{"compound": "amorphous In-Ga-Zn oxide (In:Ga:Zn = 1:3:2)", "system": "O atom (bonded to 3 Ga; 2.86 Å from the defect) at an O vacancy (charge +2; the missing O was bonded to 3 Ga; nearest metals Ga at 1.9 Å, Ga at 2.1 Å, Ga at 2.4 Å, Ga at 3.3 Å and Ga at 3.3 Å)", "method": "r²SCAN", "remark": "not checked against measurements; a learned potential made the glass; includes a lasting rearrangement of the glass; without the cell's charged background, about 0.2 eV higher per unit of positive charge; with the core hole its sign may differ", "initial-state O 1s binding-energy shift (relative to its element's mean in the defect-free film) [eV]": 0.53, "initial-state O 1s binding-energy shift (relative to the same atom without the defect) [eV]": -0.20}
{"compound": "the reaction Si3H8* → SiH3SiH2SiH2* + H* on Si-terminated tetragonal WSi2(112) precovered with 14.5 F per nm²", "system": "1.24 nm² cell", "method": "RPBE//rev-vdW-DF2", "remark": "the layer has a lower arrangement that the search missed; the surface itself rearranges; counts from the reactant's rearranged layer; the top may be too high, as its layer is in a higher form than the reactant's; may include a further rebuilding of the surface", "energy of the transition state relative to the gas-phase reactant [eV]": 2.62}